HSE06 gives C13H12Cl3N3Zn (P-1) a calculated least direct gap of 2.46 eV and a calculated band gap with spin-orbit coupling of 2.46 eV.
HSE06 gives Cs3IrH6 (Fm-3m, #225) a calculated least direct gap of 4.17 eV, a calculated band gap with spin-orbit coupling of 3.78 eV and a calculated least direct gap with spin-orbit coupling of 3.78 eV.
HSE06 predicts that K2ScGaF6 (Fm-3m) has a calculated least direct gap of 5.09 eV and a calculated band gap with spin-orbit coupling of 5.09 eV.
HSE06 predicts that C8H22Br2Si3 (C2/c, #15) has a calculated least direct gap of 4.94 eV and a calculated band gap with spin-orbit coupling of 4.91 eV.